First-principles data

- triclinic KH2S3 [P-1]: derived from HSE06, and from the study of self-trapping (r2SCAN+rVV10, with the carrier's self-interaction removed) calculated Eg − STH level depth 1.57 eV
- triclinic Na8O8H6 [P-1]: derived from HSE06, and from the study of self-trapping (r2SCAN+rVV10, with the carrier's self-interaction removed) calculated Eg − STH level depth 0.27 eV
- rhombohedral SnCa7Ge8F48 [R3]: derived from HSE06, and from the study of self-trapping (r2SCAN, with the carrier's self-interaction removed) calculated Eg − STH level depth 2.49 eV
- triclinic Cd(NH3)4C2O4 [P-1]: derived from HSE06, and from the study of self-trapping (r2SCAN+rVV10, with the carrier's self-interaction removed) calculated Eg − STH level depth 2.05 eV
- orthorhombic InNaGeO4 [Pnma]: derived from HSE06, and from the study of self-trapping (r2SCAN, with the carrier's self-interaction removed) calculated Eg − STH level depth 2.25 eV
- monoclinic HgRb2H4 [P21/m]: derived from HSE06, and from the study of self-trapping (r2SCAN, with the carrier's self-interaction removed) calculated Eg − STH level depth 0.69 eV
- CsNbB2O6 [Pmn21]: derived from HSE06, and from the study of self-trapping (r2SCAN, with the carrier's self-interaction removed) calculated Eg − STH level depth 2.30 eV
- triclinic CdCON2H4Cl2 [P-1]: derived from HSE06, and from the study of self-trapping (r2SCAN+rVV10, with the carrier's self-interaction removed) calculated Eg − STH level depth 3.14 eV
- Ga2Ge2O7 [C2/c]: derived from HSE06, and from the study of self-trapping (r2SCAN, with the carrier's self-interaction removed) calculated Eg − STH level depth 2.21 eV
- TlNbB2O6 [Pna21]: derived from HSE06, and from the study of self-trapping (r2SCAN, with the carrier's self-interaction removed) calculated Eg − STH level depth 2.63 eV
- rhombohedral CuPF6 (cuprous hexafluorophosphate) [R-3]: derived from HSE06, and from the study of self-trapping (r2SCAN+rVV10, with the carrier's self-interaction removed) calculated Eg − STH level depth 1.43 eV
- Rb2SiBr4 [P21/m]: derived from HSE06, and from the study of self-trapping (r2SCAN, with the carrier's self-interaction removed) calculated Eg − STH level depth 1.42 eV
- triclinic KSnF3 (potassium trifluorostannate(II)) [P-1]: derived from HSE06, and from the study of self-trapping (r2SCAN+rVV10, with the carrier's self-interaction removed) calculated Eg − STH level depth 2.27 eV
- tetragonal CdMoTeO6 (cadmium telluromolybdate) [P-421m]: derived from HSE06, and from the study of self-trapping (r2SCAN+rVV10, with the carrier's self-interaction removed) calculated Eg − STH level depth 2.84 eV
- orthorhombic RbOH (rubidium hydroxide) [Cmc21]: derived from HSE06, and from the study of self-trapping (r2SCAN, with the carrier's self-interaction removed) calculated Eg − STH level depth 2.15 eV
- triclinic NbTa5Cs6BrF35 [P1]: derived from HSE06, and from the study of self-trapping (r2SCAN+rVV10, with the carrier's self-interaction removed) calculated Eg − STH level depth 1.72 eV
- orthorhombic Na2S·5H2O [Cmcm]: derived from HSE06, and from the study of self-trapping (r2SCAN+rVV10, with the carrier's self-interaction removed) calculated Eg − STH level depth 3.14 eV
- triclinic AlCuCOCl4 [P-1]: derived from HSE06, and from the study of self-trapping (r2SCAN+rVV10, with the carrier's self-interaction removed) calculated Eg − STH level depth 3.40 eV
- monoclinic CuN2AsF6 [P21/c]: derived from HSE06, and from the study of self-trapping (r2SCAN+rVV10, with the carrier's self-interaction removed) calculated Eg − STH level depth 1.55 eV
- Mg2As2O7 [P21/c]: derived from HSE06, and from the study of self-trapping (r2SCAN, with the carrier's self-interaction removed) calculated Eg − STH level depth 2.59 eV
- orthorhombic Cs2TeO4 (caesium tellurate) [Pnma]: derived from HSE06, and from the study of self-trapping (r2SCAN, with the carrier's self-interaction removed) calculated Eg − STH level depth 2.58 eV
- double perovskite tricalcium tellurate: derived from HSE06, and from the study of self-trapping (r2SCAN, with the carrier's self-interaction removed) calculated Eg − STH level depth 3.47 eV
- monoclinic Cd(OH)2 (cadmium(II) hydroxide) [Cm]: derived from HSE06, and from the study of self-trapping (r2SCAN, with the carrier's self-interaction removed) calculated Eg − STH level depth 2.44 eV
- vacancy-ordered double perovskite cesium hexachlorotellurate: derived from HSE06, and from the study of self-trapping (r2SCAN, with the carrier's self-interaction removed) calculated Eg − STH level depth 2.02 eV